Computed values

gas-phase reaction Al(CH3CH(CH3)O)(CH3)2 + Si(OH)(CH3)(OSiH3)2 → Al(OSi(CH3)(OSiH3)2)(CH3)2 + CH3CH(CH3)OH, second reactant: a molecular model of a silanol beside a methyl; surface modeled: a low-k organosilicate | ωB97X-D3(BJ) | Al-O distance (reacting bond in the first reactant): 1.70 Å | Al-O Mayer bond order (reacting bond in the first reactant): 1.14 | Hirshfeld charge on the Al in the first reactant: 0.61 e | H-O distance (reacting bond in the second reactant): 0.96 Å | H-O Mayer bond order (reacting bond in the second reactant): 0.93
otherwise H-terminated Si(001)-(2×1) with nonrebonded SB steps, reaction CH3* + H* → CH4(g) (recombinative desorption) at two neighbouring atoms of a step's edge (Si-CH3 and Ge-H), 4.73 nm² slab cell | rev-vdW-DF2//r2SCAN+rVV10 (remark: r2SCAN+rVV10 missed its lab check on barriers; a spin crossing wasn't calculated; a state with two lone dangling bonds may have a lower, spin-polarized form) | activation barrier: 2.49 eV
Zr(NMe2)4 adsorbed on hydroxylated wurtzite ZnO(10-10), with 3.0 terminal OH, 3.0 bridging OH and 3.0 H2O per nm², molecularly adsorbed at 0.75 per nm² | rev-vdW-DF2//r2SCAN+rVV10 (remark: not checked against measurements; the gap nearly closes, so it's sensitive to the cell and method; at best metastable, as a reacted form is lower in r2SCAN+rVV10; a bond of the surface opens) | adsorption energy (negative if bound): -1.12 eV
adsorbate-free Si(100) with buckled Si-Si dimers in a p(2×2) arrangement, Cl atom (bonded to Si of the surface; one of 2 alike) of reacted WOCl4 (split into Cl2OW (on Si) and 2 × Cl (on Si)), at a coverage of 0.85/nm² | PBEsol ΔSCF on r2SCAN+rVV10 geometries (remark: not checked against measurements; other products may be lower) | core-level Cl 2p3/2 binding-energy shift (relative to Cl bonded to W in gaseous WOCl4): -2.03 eV
monoclinic InGaZnO4 (space group P2/m), Os_Ga defect, Ga and Zn ordered in rows, charge +2, spin 1/2, about Cs symmetry, nucleus: O with 1 Os at 1.82 Å, 1 Ga at 2.01 Å and 1 Zn at 2.15 Å, 1.82 Å from the atom with the most spin, mean of 2 alike | DFT-HSE06 | net p spin on the atom (in its PAW sphere): 0.077 electrons
O2(ads) on NiSi2(111) with Si termination | rev-vdW-DF2 (remark: this method missed its lab check; some starts fell apart, so it may be short-lived) | adsorption energy (negative if bound): -1.91 eV | formation energy (against H2O(g) and H2(g)): 2.94 eV
CHCHCH adsorbed on RhSi(011) (MnP type, b < a < c setting) with Si termination | RPBE//rev-vdW-DF2 (remark: the same calculation in rev-vdW-DF2 missed its lab check) | formation energy (against CH4(g) and H2(g)): 3.97 eV
dissociative splitting of P2(ads) to 2 P(ads) over Si-terminated CoSi2 (111) | harmonic transition-state theory on r2SCAN+rVV10//rev-vdW-DF2 (remark: the same calculation in rev-vdW-DF2 missed its lab check on barriers; the saddle has no imaginary mode on a rigid slab) | log10 of the forward rate constant in s⁻¹ (200 °C): 7.3 | log10 of the forward rate constant in s⁻¹ (300 °C): 8.2 | log10 of the forward rate constant in s⁻¹ (400 °C): 8.9 | log10 of the backward rate constant in s⁻¹ (300 °C, per site at unit coverages): 11.4